At the DFT-r2SCAN level, tetragonal Ca$_4$Rh in #141 shows a shear modulus of 15.9 GPa, an E of 39.7 GPa, a transverse contraction ratio of 0.25, a density ρ of 2.57 g cm⁻³, a bulk modulus −V(∂P/∂V) of 26.3 GPa and a universal anisotropy factor A$_U$ of 0.25. According to DFT-r2SCAN, tetragonal Zr$_4$AgZn$_5$ in #123 has a shear modulus of 41.7 GPa, an E of 111 GPa, a transverse contraction ratio of 0.33, a density ρ of 7.47 g cm⁻³, a bulk modulus −V(∂P/∂V) of 111 GPa and a universal anisotropy factor A$_U$ of 2.3. At the DFT-r2SCAN level, trigonal Sc$_3$P$_2$Se in #164 shows a shear modulus of 68.1 GPa, an E of 165 GPa, a transverse contraction ratio of 0.21, a density ρ of 3.95 g cm⁻³, a bulk modulus −V(∂P/∂V) of 96.7 GPa and a universal anisotropy factor A$_U$ of 0.26. According to DFT-r2SCAN, trigonal TiV$_3$Zn$_2$C$_2$ in #156 has a shear modulus of 104 GPa, an E of 256 GPa, a transverse contraction ratio of 0.24, a density ρ of 6.03 g cm⁻³, a bulk modulus −V(∂P/∂V) of 161 GPa and a universal anisotropy factor A$_U$ of 0.07. At the DFT-r2SCAN level, LaCu2AlGe in P4/nmm shows a shear modulus of 58.0 GPa, an E of 146 GPa, a transverse contraction ratio of 0.25, a density ρ of 6.65 g cm⁻³, a bulk modulus −V(∂P/∂V) of 98.6 GPa and a universal anisotropy factor A$_U$ of 0.43. At the DFT-r2SCAN level, orthorhombic WRh$_5$ in #65 shows a shear modulus of 161 GPa, an E of 407 GPa, a transverse contraction ratio of 0.27, a density ρ of 13.8 g cm⁻³, a bulk modulus −V(∂P/∂V) of 290 GPa and a universal anisotropy factor A$_U$ of 0.32. At the DFT-r2SCAN level, tetragonal Mg$_3$Cu$_2$ in #127 shows a shear modulus of 37.9 GPa, an E of 95.0 GPa, a transverse contraction ratio of 0.25, a density ρ of 3.93 g cm⁻³, a bulk modulus −V(∂P/∂V) of 64.1 GPa and a universal anisotropy factor A$_U$ of 1.1. At the DFT-r2SCAN level, W3Mo4 in I4/mmm shows a shear modulus of 142 GPa, an E of 366 GPa, a transverse contraction ratio of 0.29, a density ρ of 14.1 g cm⁻³, a bulk modulus −V(∂P/∂V) of 292 GPa and a universal anisotropy factor A$_U$ of 0.12.